First-principles data

formula & case & functional & remark & thermochemical threshold energy at 0 K [eV] \\
\hline
gas-phase dissociative electron attachment e⁻ + Si(GeH3)(NMe2)3 → Si(NMe2)3⁻ + GeH3 & - & r2SCAN-D4//ωB97X-D3(BJ) & not checked against measurements & 2.10 \\
gas-phase dissociative ionization e⁻ + MoCl(NCMe)2 → MoCl(NCMe)⁺ + MeCN + 2 e⁻ & NCMe: acetonitrile & B2GP-PLYP-D3(BJ)//ωB97X-D3(BJ) & not checked against measurements & 8.92 \\
gas-phase dissociative ionization TaCl$_4$(Me-amd) + e⁻ → TaCl$_4$ + Me-amd⁺ (rearranged) + 2 e⁻ & Me-amd: N,N'-dimethylacetamidinato & r2SCAN-D4//ωB97X-D3(BJ) & not checked against measurements & 12.20 \\
gas-phase dissociative ionization e⁻ + MnCp(CO)(N2) → MnCp(CO) + N2⁺ + 2 e⁻ & - & PBE0-D3(BJ)//ωB97X-D3(BJ) & not checked against measurements; a ground state's spin is unsure & 15.96 \\
gas-phase dissociative ionization e⁻ + Mo(NtBu)Me → MoMe + NtBu⁺ (rearranged) + 2 e⁻ & - & CCSD(T)//ωB97X-D3(BJ) & not checked against measurements; some of this molecule's thresholds have a large triples correction & 10.62 \\
gas-phase dissociative ionization e⁻ + GaMe(NEt2) → GaMe⁺ + NEt2 + 2 e⁻ & - & CCSD(T)//ωB97X-D3(BJ) & not checked against measurements & 9.48 \\
gas-phase dissociative electron attachment e⁻ + MnEt(CO)5 → Mn(CO)5⁻ + C2H5 & - & PBE0-D3(BJ)//ωB97X-D3(BJ) & not checked against measurements; the double hybrid and the other functionals disagree & -0.90 \\
gas-phase ion-pair formation e⁻ + W(NMe2) → W⁻ + NMe2⁺ (rearranged) + e⁻ & - & B2GP-PLYP-D3(BJ)//ωB97X-D3(BJ) & not checked against measurements & 8.49 \\